Calculated properties

Compound & Symmetry & System & experimental value & Theory & Remark & Result \\
\hline
LuCu$_{2}$Li & Fm-3m & on the lattice of LuCu2In & - & vdW-DF-cx & - & average DOS within approximately ±0.2 eV of the Fermi level 0.685 states/eV per atom; mean Fermi speed 5.417 10⁵ m/s \\
ZrWSn$_{2}$S$_{4}$ & P-6m2 & +2.25% biaxial strain in the (0001) plane, other dimensions held & - & rSCAN & - & average DOS within approximately ±0.2 eV of the Fermi level 0.360 states/eV per atom \\
CoPd & P63/mmc & - & CoPd (phase not stated): ordered moment 2 μB (for Co, neutron diffraction) & PBEsol & - & average DOS within approximately ±0.2 eV of the Fermi level 1.031 states/eV per atom; mean Fermi speed 3.287 10⁵ m/s; near-E$_{F}$ spin polarization -73.98 %; maximum spin magnetic moment on a single atom 1.907 μ_B \\
Ag$_{5}$CuSn$_{2}$ & Pmm2 & -1% biaxial strain in the (010) plane & - & r2SCAN & - & average DOS within approximately ±0.2 eV of the Fermi level 0.267 states/eV per atom \\
molybdenum monoarsenide & P6$_{3}$/mmc & - & - & rev-vdW-DF2 & - & average DOS within approximately ±0.2 eV of the Fermi level 0.508 states/eV per atom; mean Fermi speed 5.229 10⁵ m/s \\
WMo$_{2}$CrN$_{4}$ & P3m1 & -1.5% biaxial strain in the (0001) plane & - & r2SCAN & doubtful & average DOS within approximately ±0.2 eV of the Fermi level 0.427 states/eV per atom \\
ordered NiSi$_{0.25}$Ge$_{0.75}$ & Cm & -0.8% uniaxial strain along [100] & - & optB88-vdW & - & average DOS within approximately ±0.2 eV of the Fermi level 0.366 states/eV per atom \\
ordered TiSi$_{0.5}$Ge$_{0.5}$ & Pmma & +2% biaxial strain in the (010) plane & - & WC & - & average DOS within approximately ±0.2 eV of the Fermi level 0.552 states/eV per atom \\
Zr$_{7}$Nb$_{2}$ & P-6m2 & on the lattice of Ti7Nb2 & - & optB86b-vdW & - & average DOS within approximately ±0.2 eV of the Fermi level 1.069 states/eV per atom \\
Ti$_{3}$NbSi$_{2}$Pb$_{2}$ & Pmmm & at 16 GPa & - & optB88-vdW & - & average DOS within approximately ±0.2 eV of the Fermi level 0.639 states/eV per atom \\
Ti$_{3}$Hf$_{2}$C$_{2}$N$_{3}$ & R3m & -1.2% biaxial strain in the (0001) plane & - & PBE & - & average DOS within approximately ±0.2 eV of the Fermi level 0.275 states/eV per atom; elastic strain energy 5.638 meV atom⁻¹; average in-plane stress (tensile positive) -6.903 GPa \\
Ta2NbMoC4 & C2/m & +1.5% biaxial strain in the (100) plane & - & PBEsol & - & average DOS within approximately ±0.2 eV of the Fermi level 0.313 states/eV per atom; elastic strain energy 8.334 meV atom⁻¹; average in-plane stress (tensile positive) 8.736 GPa \\
antimony(V) sulfide & C2/m & - & - & PBEsol & - & average DOS within approximately ±0.2 eV of the Fermi level 0.293 states/eV per atom \\
TaWN$_{2}$ & P4/mmm & on the lattice of TaNbN2 & - & optB88-vdW & - & average DOS within approximately ±0.2 eV of the Fermi level 0.587 states/eV per atom \\
W2C & Pnnm & - & - & LDA (VWN) & - & average DOS within approximately ±0.2 eV of the Fermi level 0.508 states/eV per atom \\
Nb2CSi & R-3m & - & - & PBEsol & - & average DOS within approximately ±0.2 eV of the Fermi level 0.636 states/eV per atom; mean Fermi speed 4.452 10⁵ m/s \\
FeCo & P-6m2 & - & - & vdW-DF-C09 & - & average DOS within approximately ±0.2 eV of the Fermi level 1.692 states/eV per atom; mean Fermi speed 2.592 10⁵ m/s \\
ordered W$_{0.5}$Mo$_{0.5}$N & P3m1 & at 6 GPa & - & revPBE & - & average DOS within approximately ±0.2 eV of the Fermi level 0.348 states/eV per atom \\
NbWS4 & Cm & +2.4% biaxial strain in the (100) plane, other dimensions held & - & PBEsol & - & average DOS within approximately ±0.2 eV of the Fermi level 0.433 states/eV per atom \\
δ′-NbN & P63/mmc & - & - & LAK & - & average DOS within approximately ±0.2 eV of the Fermi level 0.290 states/eV per atom; mean Fermi speed 4.257 10⁵ m/s \\
PdNiSi$_{2}$ & Pmn2$_{1}$ & on the lattice of PdNiGe2 & - & PBE & - & average DOS within approximately ±0.2 eV of the Fermi level 0.279 states/eV per atom \\
δ-tungsten mononitride & - & -0.8% biaxial strain in the (0001) plane & - & revPBE & - & average DOS within approximately ±0.2 eV of the Fermi level 0.504 states/eV per atom; mean Fermi speed 7.244 10⁵ m/s \\
HfZr$_{2}$MoC$_{2}$N$_{2}$ & Cm & +0.75% biaxial strain in the (001) plane & - & r2SCAN & - & average DOS within approximately ±0.2 eV of the Fermi level 0.455 states/eV per atom; elastic strain energy 1.719 meV atom⁻¹; average in-plane stress (tensile positive) 3.041 GPa \\
MnZnAsBr & P3m1 & at 4 GPa & - & PW91 & - & average DOS within approximately ±0.2 eV of the Fermi level 0.480 states/eV per atom; mean Fermi speed 3.627 10⁵ m/s; near-E$_{F}$ spin polarization -34.28 %; maximum spin magnetic moment on a single atom 3.806 μ_B \\